{"formula": "InGaSe2", "sg": "R3m", "xc": "PBE+D3(BJ)", "incompressibility [GPa]": 29}
{"formula": "TiSiO4", "sg": "Cmmm", "xc": "MACE-MPA-0 (machine-learned potential)", "average volume per atom [Å³ per atom]": 9.3}
{"formula": "andalusite (Al2SiO5)", "expt.": "band gap 9.2 eV (andalusite, 300 K, normal-incidence specular reflectance)", "xc": "RPBE", "calculated largest energy gap near the Fermi level [eV]": 5.015, "calculated HOMO-LUMO gap [eV]": 5.015}
{"formula": "Nb2C", "sg": "P-3m1", "case": "(10-10) surface, 10.9 Å film", "xc": "GGA-PBE", "E_surf [J m-2]": 3.05}